According to HSE06 on r2SCAN geometries, a Ga atom (bonded to 4 O; 3.38 Å from the defect) at an O vacancy (charge 0; the missing O was bonded to 1 In, 1 Ga and 2 Zn; nearest metals In at 1.6 Å, Zn at 1.8 Å, Ga at 2.3 Å, Zn at 2.8 Å and Ga at 3.4 Å) in amorphous InGaZnO4 (cooled at 270 K/ps) (remark: such values missed their lab check; a learned potential made the glass) has a ⁷¹Ga NMR quadrupolar coupling parameter C_Q of 19.0 MHz.
According to r2SCAN+rVV10, TaCl5 adsorbed on α-cristobalite SiO2(101) with 4.9 single silanols per nm² (coverage 0.61 per nm², intact) has an E_def(surface) of 0.29 eV, an E_def(adsorbate) of 0.42 eV, an interaction term of the adsorption energy, with adsorbate and surface in their deformed geometries of -1.87 eV, a nonlocal correlation contribution to the adsorption energy (dispersion) of -0.43 eV, a ΔZPVE upon adsorption of 0.02 eV and a maximum harmonic frequency of the adsorbate of 406 cm-1.
According to HSE06 hybrid DFT, cobalt substituting for hafnium in m-hafnium(IV) oxide (charge 0, spin 5/2, about C1 symmetry, nucleus: Co with 6 O at 1.85 to 2.14 Å, part of the defect and with the most spin) (remark: not checked against measurements; a lower, rearranged state exists) has a ⁵⁹Co nuclear quadrupole coupling constant of 166 MHz and a nuclear quadrupole coupling asymmetry η of 0.25.